Task: estimate the r2SCAN+rVV10 result for Mo(CO)6 adsorbed on a full inhibitor layer of trimethoxy(propyl)silane (bound by Si(nPr)(OMe)3 → SiC5H13O2* + CH2O* + ½ H2; 2.0 per nm²) on bare W(110) (1.48 nm² cell).
Answer: minimum O(molecule)–H(inhibitor) distance 2.49 angstrom, height of the precursor's Mo relative to the undisturbed layer's topmost non-H atom 0.8 angstrom and net QTAIM (Bader) charge of the adsorbed species -0.08 e

Task: estimate the r2SCAN+rVV10 result for Hf(NO3)4 adsorbed on a full inhibitor layer of butanethiol (bound by BuSH → C4H9S* + ½ H2; 5.7 per nm²) on clean (0001) facet of Ru (lateral cell area: 1.57 nm²) (remark: the adsorbed precursor is ionized, so this holds only at about one per cell).
Answer: minimum O(molecule)–H(inhibitor) distance 2.55 angstrom, height of the precursor's Hf relative to the undisturbed layer's topmost non-H atom 3.5 angstrom and net QTAIM (Bader) charge of the adsorbed species -0.41 e

Task: estimate the r2SCAN+rVV10 result for Mo(CO)6 adsorbed on a full inhibitor layer of 1-octanethiol (bound by OctSH + OH* → C8H17S* + H2O; 4.5 per nm²) on amorphous Al2O3 with 7.2 OH/nm² (lateral cell area: 1.11 nm²) (remark: one patch of a glass that a learned potential made; the slab has a lower form).
Answer: minimum O(molecule)–H(inhibitor) distance 2.44 angstrom, height of the precursor's Mo relative to the undisturbed layer's topmost non-H atom 1.5 angstrom and net QTAIM (Bader) charge of the adsorbed species -0.02 e

Q: What does r2SCAN+rVV10 give for Mo(CO)6 adsorbed on a full inhibitor layer of trichloro(propyl)silane (bound by Si(nPr)Cl3 + H* → SiC3H7Cl2* + HCl; 2.6 per nm²) on amorphous Si3N4 film surface with NH2 and NH site densities of 4.3 and 4.3 nm⁻², respectively (lateral cell area: 1.16 nm²) (remark: one patch of a glass that a learned potential made; the slab has a lower form)?
A: The minimum O(molecule)–H(inhibitor) distance is 2.52 angstrom, the height of the precursor's Mo relative to the undisturbed layer's topmost non-H atom is 1.2 angstrom and the net QTAIM (Bader) charge of the adsorbed species is -0.03 e.